Compound; Symmetry; System; Method; Remark; κL (300 K, defect mass perturbation only) [W m⁻¹ K⁻¹]
3C-SiC; F-43m; Mn on Si's site, charge +1, 2 unpaired electrons, no free-carrier scattering, 1e20 defects/cm³; r2SCAN + T-matrix and Boltzmann transport; "this method missed its lab check on dopants that give free carriers; leaves out scattering by the defect's spin or reorientation; may not be converged in the phonon mesh"; 327